| compound | symmetry | functional | remark | result |
|---|---|---|---|---|
| BaNiBi₂ | #63 | PET-OMat-S (machine-learned potential) | - | mean atomic volume 29.6 Å^3/atom |
| Y₂CoNi₄Si₃ | #115 | PET-OMat-S (machine-learned potential) | - | bulk modulus K 136 GPa |
| In₄BiTe₃ | #139 | PET-MAD-S 1.6 (machine-learned potential) | - | bulk modulus K 47 GPa |
| Co₃Cu | #187 | WC | - | density of states within about 0.2 eV of the Fermi energy 0.983 states/eV per atom; mean magnitude of the group velocity on the Fermi surface 2.771 10⁵ m/s; spin polarisation near the Fermi level -65.48 %; largest atomic spin magnetic moment 1.554 Bohr magnetons |
| In₇NP₆ | #160 | vdW-DF2 | doubtful: it includes the strain energy of another functional's geometry | formation enthalpy -0.06 eV atom⁻¹ |
| LaInTeSe | #6 | HSE06 | - | theoretical density 6.600 g/cm^3; average nearest-neighbour interatomic distance 2.912 angstrom; lattice parameter a 4.299 angstrom; lattice parameter b 13.73 angstrom; unit-cell parameter c 6.250 angstrom; ∠(a, c) of the conventional cell 109.7 ° |
| W₂Ru₅Al | #38 | HSE12 | - | density of states within about 0.2 eV of the Fermi energy 0.392 states/eV per atom |
| FeNi4Zn2Sn | P4/mmm | PBEsol | not the ground state | theoretical density 9.118 g/cm^3; average nearest-neighbour interatomic distance 2.486 angstrom; lattice parameter a 3.993 angstrom; Ni-site bond length averaged over the 14 nearest neighbours 2.690 angstrom |